Computed values

Crystal & Space group & System & Functional & Remark & Result & experimental value \\
\hline
hexagonal ScIn₂GaO₆ & P6̄m2, No. 187 & P = 6 GPa & HSEsol & - & calculated smallest direct gap 3.532 eV & - \\
trigonal BeNiO₂ & P3m1, No. 156 & - & AM05 & - & volume 8.4 Å³ per atom & - \\
orthorhombic MnCoNi₂ & Pmmm, No. 47 & under uniaxial strain of +1% in the [001] direction, other dimensions fixed & PBEsol & - & calculated band gap 0.00 eV & - \\
Ta4WHfC6 & P3m1 & - & PET-OMAD-S (machine-learned potential) & - & lowest optical phonon at the zone centre (negative if imaginary) 62.05 cm⁻¹ & - \\
tetragonal Ta₃W₂C₅ & I4/mmm, No. 139 & -0.8% biaxial strain parallel to (001) & PBE & - & volume 10.8 Å³ per atom & - \\
1T-HfSe₂ & - & P = 4 GPa & vdW-DF-C09 & - & lowest optical phonon at the zone centre (negative if imaginary) 106.4 cm⁻¹ & - \\
Co2PtAl & Pmmm & - & PBEsol & - & density of states within about 0.2 eV of the Fermi level 1.163 states/eV per atom; mean Fermi velocity 2.340 10⁵ m/s; spin polarisation near the Fermi level -61.82 %; largest spin moment on one atom 1.111 μB; Drude plasma energy (mean over directions) 4.833 eV; resistivity times mean free path, ρλ (mean over directions) 7.820 10⁻¹⁶ Ω m² & - \\
KRbAu2O4 & Amm2 & - & MACE-MPA-0+D3(BJ) (machine-learned potential) & doubtful: it relaxed to a cell whose proportions differ from the given one's by over 8% & volume 20.3 Å³ per atom & - \\
KNO3 & Pmmn & started as P21/c & LDA & - & density 2.751 g/cm³; mean distance to the nearest neighbour 1.544 Å; lattice constant a 4.926 Å; lattice constant b 5.339 Å; lattice constant c 4.640 Å; shortest distance from K to another atom 2.703 Å & KNO3 (Pnma): density = 2.1 g/cm³ (specific gravity) \\
rhombohedral MgZn₄S₄Se & R3m, No. 160 & +2.4% biaxial strain parallel to (0001) & PBEsol & - & hole mass (harmonic mean over directions) 0.419 m_e; energy relative to the unstrained cell 9.416 meV/atom; mean in-plane stress, positive in tension 3.104 GPa & - \\
orthorhombic TiNbRu₄IrAl₃ & Amm2, No. 38 & - & PBE & - & density of states within about 0.2 eV of the Fermi level 0.387 states/eV per atom & - \\
rutile GeO₂ & P4₂/mnm, No. 136 & +2.25% biaxial strain parallel to (001) & GW (G₀W₀@PBEsol) & - & calculated smallest direct gap 2.907 eV & unstrained GeO2 (rutile, P42/mnm): optical gap = 5.35 eV (direct-allowed transition) \\
orthorhombic Ti₂NbCo₂Al₃ & Pmm2, No. 25 & - & PET-OMat-S (machine-learned potential) & - & formation energy -0.36 eV per atom & - \\
tetragonal BaIn₂SiGe & I4mm, No. 107 & - & PBEsol & - & density 6.131 g/cm³; mean distance to the nearest neighbour 2.867 Å; lattice constant a 4.595 Å; lattice constant c 12.00 Å; mean distance from the Ba site to its 8 nearest neighbours 3.500 Å & - \\
trigonal ZrSiC₂ & P3m1, No. 156 & - & PBEsol & - & hole mass (harmonic mean over directions) 1.058 m_e & - \\
rhombohedral MnB₂VO₆ & R3̄, No. 148 & - & vdW-DF-C09 & - & magnetic moment 0.60 μB per atom & - \\